Simulation summary

Calculations on trigonal plutonium(III) oxysulfide [P3̄m1] (+0.8% axial strain in the [0001] direction) with DFT (PBEsol) yield a largest on-site spin moment of 4.201 μ_B, a strain energy of 0.480 meV/atom and an applied uniaxial stress (σ > 0 for tension) of 1.159 GPa. Calculations on orthorhombic Ge₅Si₄C [Imm2] with DFT (PBEsol) yield a density of electronic states g(E) within roughly 0.2 eV on either side of the Fermi level of 0.089 states/eV per atom.